Computed values

Compound & Symmetry & Functional & Calculated minimum direct energy gap [eV] \\
\hline
tetragonal mercury cadmium sulfide Hg2Cd5S7 & I-4m2 & DFT (LDA) & 0.564 \\